When GeSi5 (P3m1) is calculated with r2SCAN, the Debye temperature from elastic wave velocities is 582.8 K.